First-principles data

Q: What does r²SCAN + T-matrix and Boltzmann transport give for vanadium at the C position in 4H-SiC (4H phase, V displaced from the quasi-cubic C site into an interstitial-vacancy-like geometry, +3 charge state, 1×10²⁰ defects per cm³, without phonon-electron scattering, isotropic average) (remark: this method missed its lab check on dopants that give free carriers; the defect's scattering is probably a little low)?
A: The reduction of the lattice thermal conductivity at 300 K is 66 % and the added thermal resistivity at 300 K is 4.4 m K/kW.

Task: estimate the r²SCAN + T-matrix and Boltzmann transport result for the point defect Cr(C) in cubic diamond (C) (charge state 0, 2 unpaired spins, defect concentration 1e20 cm⁻³) (remark: this method missed its lab check; leaves out scattering by the defect's spin or reorientation).
Answer: reduction of the lattice thermal conductivity at 300 K 76 % and added thermal resistivity at 300 K 1.3 m K/kW

Task: estimate the HSE06 (partly with r²SCAN force constants) + T-matrix and Boltzmann transport result for the point defect Sr(Al) in α-Al2O3 (space group R-3c, No. 167) (off-centre Sr configuration, q = -1, n_def = 1 × 10^20 cm^-3, phonon–electron scattering omitted, directional avg.) (remark: the same calculation in r2SCAN missed its lab check on dopants that give free carriers; the defect's scattering is probably a little low).
Answer: reduction of the lattice thermal conductivity at 300 K 29 % and added thermal resistivity at 300 K 11 m K/kW